G₀W₀@r2SCAN predicts that Bi2Ag2Sr in P4/nmm has a hot-electron lifetime at 2 eV (G0W0) of 18.6 fs, an electron IMFP at 2 eV (G0W0) of 8.7 nm, an electron IMFP at 5 eV (G0W0) of 1.3 nm, a G0W0 quasiparticle lifetime of holes 2 eV below the Fermi level of 6.4 fs and a hot-hole inelastic mean free path λh at 2 eV from one-shot GW of 3.4 nm.

G₀W₀@r2SCAN predicts that L12 TiPt3 in Pm-3m has a hot-electron lifetime at 2 eV (G0W0) of 2.39 fs, an electron IMFP at 2 eV (G0W0) of 1.3 nm, an electron IMFP at 5 eV (G0W0) of 1.3 nm, a G0W0 quasiparticle lifetime of holes 2 eV below the Fermi level of 10.2 fs and a hot-hole inelastic mean free path λh at 2 eV from one-shot GW of 4.6 nm.

G₀W₀@r2SCAN gives lautite (CuAsS) in Pnma a hot-electron lifetime at 2 eV (G0W0) of 14.9 fs, an electron IMFP at 2 eV (G0W0) of 5.2 nm, an electron IMFP at 5 eV (G0W0) of 1.68 nm, a G0W0 quasiparticle lifetime of holes 2 eV below the Fermi level of 16.1 fs and a hot-hole inelastic mean free path λh at 2 eV from one-shot GW of 3.9 nm.

G₀W₀@r2SCAN predicts that V3B4 in Immm has a hot-electron lifetime at 2 eV (G0W0) of 5.4 fs, an electron IMFP at 2 eV (G0W0) of 1.1 nm, an electron IMFP at 5 eV (G0W0) of 0.47 nm, a G0W0 quasiparticle lifetime of holes 2 eV below the Fermi level of 10.1 fs and a hot-hole inelastic mean free path λh at 2 eV from one-shot GW of 2.6 nm.

G₀W₀@r2SCAN gives NaNi4As3 in P4/mmm a hot-electron lifetime at 2 eV (G0W0) of 4.4 fs, an electron IMFP at 2 eV (G0W0) of 2.6 nm, an electron IMFP at 5 eV (G0W0) of 1.8 nm, a G0W0 quasiparticle lifetime of holes 2 eV below the Fermi level of 3.3 fs and a hot-hole inelastic mean free path λh at 2 eV from one-shot GW of 0.4 nm.

G₀W₀@r2SCAN predicts that In3Se4 in R-3m has a hot-electron lifetime at 2 eV (G0W0) of 4.2 fs, an electron IMFP at 2 eV (G0W0) of 1.5 nm, an electron IMFP at 5 eV (G0W0) of 1.1 nm, a G0W0 quasiparticle lifetime of holes 2 eV below the Fermi level of 17.1 fs and a hot-hole inelastic mean free path λh at 2 eV from one-shot GW of 6.06 nm.

G₀W₀@r2SCAN predicts that L10 ZnPd in P4/mmm has a hot-electron lifetime at 2 eV (G0W0) of 11.5 fs, an electron IMFP at 2 eV (G0W0) of 16.5 nm, an electron IMFP at 5 eV (G0W0) of 3.6 nm, a G0W0 quasiparticle lifetime of holes 2 eV below the Fermi level of 21.8 fs and a hot-hole inelastic mean free path λh at 2 eV from one-shot GW of 7.5 nm.

G₀W₀@r2SCAN predicts that Mo2TiC2 in C2/c has a hot-electron lifetime at 2 eV (G0W0) of 7.1 fs, an electron IMFP at 2 eV (G0W0) of 1.7 nm, an electron IMFP at 5 eV (G0W0) of 0.5 nm, a G0W0 quasiparticle lifetime of holes 2 eV below the Fermi level of 6.8 fs and a hot-hole inelastic mean free path λh at 2 eV from one-shot GW of 2.2 nm.

G₀W₀@r2SCAN predicts that Li3Mg4Ga in R-3m has a hot-electron lifetime at 2 eV (G0W0) of 7.3 fs, an electron IMFP at 2 eV (G0W0) of 6.7 nm, an electron IMFP at 5 eV (G0W0) of 1.6 nm, a G0W0 quasiparticle lifetime of holes 2 eV below the Fermi level of 5.4 fs and a hot-hole inelastic mean free path λh at 2 eV from one-shot GW of 3.8 nm.

G₀W₀@r2SCAN predicts that Y2Zn3 in Immm (start: r²SCAN) has a hot-electron lifetime at 2 eV (G0W0) of 2.67 fs, an electron IMFP at 2 eV (G0W0) of 1.1 nm, a G0W0 quasiparticle lifetime of holes 2 eV below the Fermi level of 2.1 fs, a hot-hole inelastic mean free path λh at 2 eV from one-shot GW of 1.4 nm and an electron IMFP at 5 eV (G0W0) of 0.4 nm.

G₀W₀@r2SCAN gives Nb2BS in P63/mmc a hot-electron lifetime at 2 eV (G0W0) of 7.4 fs, an electron IMFP at 2 eV (G0W0) of 2.94 nm, an electron IMFP at 5 eV (G0W0) of 0.8 nm, a G0W0 quasiparticle lifetime of holes 2 eV below the Fermi level of 11.0 fs and a hot-hole inelastic mean free path λh at 2 eV from one-shot GW of 4.9 nm.

G₀W₀@r2SCAN predicts that ReIr3 in P63/mmc has a hot-electron lifetime at 2 eV (G0W0) of 4.2 fs, an electron IMFP at 2 eV (G0W0) of 2.3 nm, an electron IMFP at 5 eV (G0W0) of 1.8 nm, a G0W0 quasiparticle lifetime of holes 2 eV below the Fermi level of 9.9 fs and a hot-hole inelastic mean free path λh at 2 eV from one-shot GW of 4.2 nm.